Computed values

[r²SCAN+rVV10] MFM capacitor at V = 0 (film: Pca21 Hf0.5Zr0.5O2 (001), both electrodes: TiN (111) with Ti termination), 8 cation planes thick, ordered alloy, rock-salt TiN strained to fit the film, abrupt single-domain model, polarization counted from cubic fluorite, with 1/2 O removed and 1/2 N added for each outermost cation at its top interface, polarized toward the top interface (remark: not checked against measurements; the film became distorted at an interface): polarisation perpendicular to the film for its central atomic structure at E = 0, relative to Fm-3m fluorite = 51.1 μC/cm², electric displacement field at the center of the film = 49.9 μC/cm², out-of-plane strain εzz in the middle of the film (vs. bulk at the same in-plane lattice constants) = 0.2 %, mean bulk cation–anion polar displacement along the out-of-plane direction = 0.29 Å
[r²SCAN+rVV10] wurtzite Al0.67Sc0.33N(0001) capacitor with short-circuited Mo(110) electrodes, 8 cation planes thick, ordered alloy with zigzag chains of the rarer cation, bcc Mo strained to fit the film, abrupt single-domain model, with Ru in place of the metal of the electrode's first plane at its top interface, polarized away from the top interface (remark: not checked against measurements; an electrode reconstructed): polarization along the film normal for the mid-film geometry at zero electric field, with respect to the layered hexagonal structure = 105.2 μC/cm², electric displacement field at the center of the film = 104.6 μC/cm², out-of-plane strain εzz in the middle of the film (vs. bulk at the same in-plane lattice constants) = 0.0 %